- Sc3Ni2Cu2 [C2/m, #12]: r2SCAN elastic shear modulus 26.7 GPa, Young's modulus E 73.8 GPa, negative ratio of transverse to axial strain 0.38, crystal density 5.67 g/cm³, bulk modulus under hydrostatic loading 103 GPa, universal elastic anisotropy (AU) 2.4
- AgRhF4 [P21/c]: r2SCAN elastic shear modulus 24.2 GPa, Young's modulus E 64.6 GPa, negative ratio of transverse to axial strain 0.33, crystal density 6.05 g/cm³, bulk modulus under hydrostatic loading 57.3 GPa, universal elastic anisotropy (AU) 2.4
- Nb2CoAs [P21/m]: r2SCAN elastic shear modulus 99.7 GPa, Young's modulus E 255 GPa, negative ratio of transverse to axial strain 0.28, crystal density 8.59 g/cm³, bulk modulus under hydrostatic loading 189 GPa, universal elastic anisotropy (AU) 0.39
- BaMg4Ag2 [P4_2/mnm, #136]: r2SCAN elastic shear modulus 17.1 GPa, Young's modulus E 45.0 GPa, negative ratio of transverse to axial strain 0.31, crystal density 4.29 g/cm³, bulk modulus under hydrostatic loading 40.0 GPa, universal elastic anisotropy (AU) 1.5